1. AlFeRu2 [P4/mmm]: r²SCAN states at the Fermi level per eV per atom of its element (Ru 4d) 0.93, states at the Fermi level per eV per atom of its element (Fe 3d) 0.47, states at the Fermi level per eV per atom of its element (Al 3p) 0.10
2. AuBa2Mg [Amm2]: r²SCAN interband ε2 (0.5 eV) 77, interband ε2 (0.75 eV) 53, interband ε2 (1 eV) 31, interband ε2 (1.25 eV) 27, interband ε2 (1.5 eV) 17, interband ε2 (2 eV) 5.8
3. La2PRh6 [Fm-3m]: r²SCAN elastic constant (C11) 222 GPa, elastic constant (C12) 126 GPa, elastic constant (C44) 32.0 GPa
4. Mo3SeCl7 [P3m1]: HSE calculated least direct gap 2.40 eV
5. Ti6Nb2Al [C2/m]: r²SCAN permittivity at 633 nm (ε1) -4.5, permittivity at 633 nm (ε2) 23
6. AgAl2Zn [R-3m]: r²SCAN field gradient Vzz (Al) -1.16 ×10²¹ V/m², field gradient's asymmetry (Al) 0.00, quadrupole coupling size (Al) 4.13 MHz, highest NQR line (Al) 1.24 MHz
7. PbLa3O6 [R-3]: r²SCAN mean electron mass 1.80 electron masses
8. TiP2O7 [P21]: r²SCAN hole mass (at 4° from a) 4.1 m_e, hole mass (along b) 14 m_e, hole mass (at 4° from the normal to the ab plane) 24 m_e
9. Al4FeIr5 [P4/mmm]: r²SCAN mean Bader charge (Fe) 0.84 e, mean Bader charge (Ir) -2.00 e, mean Bader charge (Al) 2.29 e
10. AgAs2Y [P4/nmm]: r²SCAN colour CIELAB (L*) 73, colour CIELAB (a*) 1, colour CIELAB (b*) 6, colour CIELAB (C*) 6
11. ErP3Zn3 [P63/mmc]: HSE (remark: 4f levels left out) calculated least direct gap 2.03 eV
12. Zn4Zr3 [I4/mmm]: r²SCAN plasma frequency 4.35 eV, rms Fermi velocity 4.82 ×10⁵ m/s, resistivity times mean free path 13.7 ×10⁻¹⁶ Ω m², lowest plasma frequency 2.62 eV, highest plasma frequency 5.00 eV, resistivity times mean free path along best axis 10.1 ×10⁻¹⁶ Ω m²
13. P4Pd4Ti2Zr [Pm]: HSE calculated band gap 0.00 eV
14. AuCs3F6 [P4/mnc]: r²SCAN distance to the next valence band 0.00 eV
15. Cu2Mg2Sc3 [Cmmm]: r²SCAN interband ε2 (3 eV) 7.4, interband ε2 (5 eV) 8.0
16. PdSr4 [Pm-3m]: r²SCAN (remark: metallic, and in good metals electrons carry most of the heat) bulk over shear modulus 1.68, longitudinal sound speed 3.30 km/s, transverse sound speed 1.90 km/s, mean sound speed 2.11 km/s, Debye temperature 176 K, minimum lattice thermal conductivity 0.31 W/(m K)
17. Ag6BiSn [P-6m2]: r²SCAN reflectance (450 nm) 67 %, reflectance (550 nm) 65 %, reflectance (633 nm) 68 %, reflectance (650 nm) 69 %
18. CuLi3Mg4 [P4/mmm]: r²SCAN plasma frequency 6.81 eV, rms Fermi velocity 9.79 ×10⁵ m/s, resistivity times mean free path 10.8 ×10⁻¹⁶ Ω m², lowest plasma frequency 6.46 eV, highest plasma frequency 6.98 eV, resistivity times mean free path along best axis 9.83 ×10⁻¹⁶ Ω m²
19. BeCsMnSe3 [Cmcm]: r2SCAN+rVV10 site moments (Mn) 3.95 μB
20. ordered K0.5Na0.5TlCl4 [I-4]: r2SCAN+rVV10 distance to the next valence band 0.00 eV
21. CaCdF6Rb [Imma]: r²SCAN net moment 0.00 μB per atom
22. F8LaSr2 [Immm]: r²SCAN hole mass (along a) 5.0 m_e, hole mass (along b) 6.2 m_e
23. Mg2Ir2In [Immm]: r²SCAN shear modulus 44.5 GPa, Young's modulus 118 GPa, Poisson ratio 0.33, density 10.1 g/cm³, hydrostatic bulk modulus 105 GPa, universal anisotropy index 1.2
24. IrLa3Pt2Sn3 [P-62m]: r²SCAN states at Fermi level with spin-orbit coupling 0.31 per eV per atom
25. CdLi2Se4U [P2/m]: r2SCAN shifted to the HSE06 gap refractive index at long wavelengths 2.50, electronic permittivity 6.27, refractive index at 589 nm 2.70, birefringence at long wavelengths 0.180, birefringence at 589 nm 0.314, onset of direct absorption at 1 per μm 2.45 eV
26. FeLi5Ni4O10 [C2/m]: HSE sizes of the largest moments within atomic spheres (Fe) 4.01 μB, sizes of the largest moments within atomic spheres (Ni) 0.87 μB, sizes of the largest moments within atomic spheres (O) 0.34 μB
27. hexagonal zirconium monoxide: r²SCAN elastic constant (C11) 361 GPa, elastic constant (C12) 110 GPa, elastic constant (C13) 144 GPa, elastic constant (C33) 383 GPa, elastic constant (C44) 139 GPa
28. Au8GaGe2 [P2/m]: r²SCAN volume 18.4 Å³ per atom
29. BiNaS4Sr2 [Imma]: r2SCAN+rVV10 shifted to the HSE06 gap refractive index at 589 nm (along a) 2.70, refractive index at 589 nm (along b) 2.62, refractive index at 589 nm (along c) 2.77
30. MnIrBr6 [P-31m]: r2SCAN+U+rVV10 reflectance (450 nm) 19 %, reflectance (550 nm) 16 %, reflectance (633 nm) 12 %, reflectance (650 nm) 12 %
31. CsO8RuV2 [C2/m]: r²SCAN quadrupole coupling size (Ru) 13.2 MHz, highest NQR line (Ru) 3.88 MHz, field gradient Vzz (V) -1.94 ×10²¹ V/m², field gradient's asymmetry (V) 0.36, quadrupole coupling size (V) 2.44 MHz, highest NQR line (V) 0.516 MHz
32. As2BiPd7 [I4/mmm]: r²SCAN nearest neighbours (Pd–As) 2.48 Å, nearest neighbours (Pd–Bi) 2.91 Å